Calculated properties

## Ge dangling-bond defect of the Ge_2O≡Ge type near the interface of Al$_2$O$_3$ on Ge(001), 0.3 Å into the Ge from interface 2, the lower (001) face of Ge against Al2O3, total charge 0, reaction: Ge-H + H′2 → Ge-H′ + HH′
r2SCAN results
remark: one path at one site in one model; more than one step, with one saddle converged; only H's modes are counted; not checked against measurements
vibrational zero-point term in the forward activation barrier for ¹H: -0.049 eV
ZPE(TS) − ZPE(initial state), D isotope: -0.035 eV
zero-point energy correction to the reverse barrier for hydrogen: -0.048 eV
ΔE$_{ZPE}$,rev (D): -0.034 eV
ΔZPE of reaction for H: -0.001 eV
change in reaction energy due to zero-point energy, deuterated: -0.001 eV

## cubic yttria, oxygen–yttrium divacancy, charge -2, spin 1/2, on the Y site with 6 O at a mean 2.28 Å, about C1 symmetry, nucleus: O with 4 Y at 2.22 to 2.34 Å, 4.29 Å from the atom with the most spin
DD-PBE0 on HSE06 geometries results
¹⁷O Fermi contact term: -11.0 MHz
anisotropic ¹⁷O hyperfine coupling constant b (A∥ = a + 2b): -2.49 MHz
spin-up minus spin-down electron count in the atom's Voronoi cell: 0.047 electrons

## amorphous Ga-Zn-O with Ga:Zn = 5:1, Ga atom (with a share of the trapped electrons; neighbours O at 1.92, 1.92, 2.11 and 2.27 Å; nearest metal Ga at 2.43 Å; 1.69 Å from the defect) at an O vacancy holding one H (charge -1; as H on metal; the missing O was bonded to 3 Ga and 1 Zn; nearest metals Ga at 1.6 Å, Ga at 1.7 Å, Ga at 2.3 Å, Zn at 2.6 Å and Ga at 3.4 Å)
r2SCAN results
remark: a learned potential made the glass; metals trap two of the electrons
s-electron gain inside the atomic sphere vs. the same atom with no defect: 0.14

## amorphous HfO2 on amorphous InGaZn4O7, O atom (bonded to 1 Zn at 1.93 Å and 2 Hf at 2.00 to 2.16 Å; 3.5 Å from the defect's centre; 1.2 Å into the amorphous HfO2 from the interface) at an O vacancy (charge +2; 2.0 Å into the amorphous InGaZn4O7 from the interface) in a stack
HSE06 ΔSCF results
remark: atoms' shifts narrowly missed their lab check; one small model of the interface; includes a wider rearrangement of the stack; atoms move off their sites
O 1s CLS vs. mean BE inside defect-free a-HfO$_2$: 0.50 eV

## near-interface Si vacancy, SiO$_2$ on relaxed (001) Si$_{0.5}$Ge$_{0.5}$, 4.9 Å deep in Si$_{0.5}$Ge$_{0.5}$ from interface 2, site coordinated by 2 Ge and 2 Si
HSE06 results
remark: one site in one model
integrated spin density in charge state -1: 1 μB
nearest Si–Si spacing across the vacancy for q = -1: 2.71 angstrom
maximum on-site spin moment from Hirshfeld partitioning, on Ge, charge state -1: 0.29 μB

## otherwise clean Si(001)-2×1, with its top three layers of Ge, reaction Cl* + H* → HCl(g) (recombinative desorption) at the two atoms of one dimer (Ge-Cl and Ge-H), 2.36 nm² surface cell
RPBE//r2SCAN+rVV10 results
remark: not checked against measurements
pre-desorption reaction energy (to adsorbed products): 1.26 eV
energy of desorption of the gaseous product: -0.04 eV

## unmodified (001) face of monoclinic-phase WO$_3$, etch step *W + *OH + HF(g) → *W-F + H2O(g) (HF turning OH into H2O; once the site has reacted with 1 HF), 1.08 nm² surface cell
HSE06-D3(BJ)//r2SCAN+rVV10 results
remark: not checked against measurements; a better way to the gas may need less
ΔE$_{des}$ of the gaseous product: 2.02 eV

## HNEt2 adsorbed on Si(111), with one H on each top Si atom, not dissociated, surface concentration 0.87E14 cm-2
r2SCAN+rVV10 results
remark: not checked against measurements
E$_{slab}$+ads − E$_{slab}$ − E$_{ads}$,free: -0.32 eV